DFT results

According to HSE06 on r2SCAN geometries, an O atom (bonded to 2 In, 1 Ga and 1 Zn; 2.96 Å from the defect) at an O vacancy holding two H (charge +2; as one H on metal and a hydroxyl; the missing O was bonded to 3 In; nearest metals In at 2.0 Å, In at 2.1 Å, In at 2.3 Å, Zn at 3.1 Å and In at 3.2 Å) in amorphous InGaZnO4 (a-InGaZnO4) (remark: such values missed their lab check; a learned potential made the glass; the sign means little, as η is near 1) has a ¹⁷O quadrupole coupling constant (C_Q) of -1.69 MHz.